DFT results

Compound & Space group & Method & mdh* [m_0] & Effective density of states in the valence band at 300 K [per cm³] & Energy separation between the two highest valence bands [eV] \\
\hline
GeHSe & No. 71 & r2SCAN+rVV10 & 0.64 & 1.3e+19 & 0.99 \\